First-principles data

PBEsol on HSE06 geometries run on hexagonal GaN, V_Ga-B_Ga complex, charge -1, spin 1, about C1 symmetry, nucleus: Ga with 4 N at 1.93 to 1.99 Å, 1.99 Å from the atom with the most spin (remark: the isotropic part lacks core polarization) finished: Fermi contact term for ⁶⁹Ga = -41.3 MHz, b(⁶⁹Ga) (axial hf term, A∥ = a + 2b) = -0.58 MHz